Li3Zr4O2 in P-3m1 | r2SCAN | calculated density: 4.35 g cm⁻³ | ΔE vs. competing phases: 114 meV/atom | cohesive energy: 4.91 eV/atom | density of states at the Fermi level: 0.36 per eV per atom